Calculated properties

- orthorhombic LaMg2TaN4 (Pmn2_1): r2SCAN meta-GGA frequency of the highest phonon mode 844 1/cm, maximum ωLO(Γ) 844 1/cm, DOS-weighted average phonon frequency ωav 367 1/cm, Debye temperature from the first moment of the phonon density of states 703 K, maximum phonon gap width Δω_max 55 1/cm, zero-point vibrational energy (ZPVE) 68.2 meV/atom
- orthorhombic BaTm2S4 (Pnma): r2SCAN+rVV10 frequency of the highest phonon mode 337 1/cm, maximum ωLO(Γ) 337 1/cm, DOS-weighted average phonon frequency ωav 177 1/cm, Debye temperature from the first moment of the phonon density of states 339 K, maximum phonon gap width Δω_max 0 1/cm, zero-point vibrational energy (ZPVE) 32.9 meV/atom
- rhombohedral AgNiF6 (R-3): r2SCAN+U frequency of the highest phonon mode 608 1/cm, DOS-weighted average phonon frequency ωav 278 1/cm, Debye temperature from the first moment of the phonon density of states 534 K, maximum phonon gap width Δω_max 62 1/cm, zero-point vibrational energy (ZPVE) 51.7 meV/atom, cv at 298 K 0.599 J/g·K
- α-La2W2O9: r2SCAN meta-GGA frequency of the highest phonon mode 922 1/cm, maximum ωLO(Γ) 921 1/cm, DOS-weighted average phonon frequency ωav 357 1/cm, Debye temperature from the first moment of the phonon density of states 685 K, maximum phonon gap width Δω_max 40 1/cm, zero-point vibrational energy (ZPVE) 66.4 meV/atom